First-principles data

formula; symmetry; case; method; calculated band gap [eV]
K2NiF4-type HfSr2O4; -; -; SCAN; 4.2
Mg4YCu2; R-3m; (10-11) surface, 12.2 Å film; HSE06; 0.0
Fe5Co2; R-3m; (10-11) surface, 10.1 Å film; PBEsol; 0.0
GaAgMg2Se4; No. 121; -; HSE06; 2.5
Cr5Mn; -; (100) film, about 13 Å thick ({100} on the underlying cubic axes), with Mo for the outermost Cr; HSE06; 0.0
SnTiZr; -; (001)-cut slab, about 8 Å thick, orientation given in the ordered crystal's axes, with lead in place of the outermost tin; LDA; 0.0
ZnPbSe2; P4/mmm; -; HSE06; 0.0
roterbärite (BiPdCuSe3); -; (001) surface plane, 13.3 Å slab; HSE12; 1.7
YRh2As2; P4/nmm; (100) surface, 6.2 Å film; HSE06; 0.0
Pd4PtRh; -; (001)-cut slab, about 13 Å thick, orientation given in the ordered crystal's axes, with nickel in place of the outermost palladium; HSE12s; 0.0
AuBaO2; No. 12; -; HSE06; 0.0
WTa2ZrC4; -; (11-20)-cut slab, approximately 8 Å thick, with Nb on the outermost Ta sites; PBEsol+DMFT; 0.0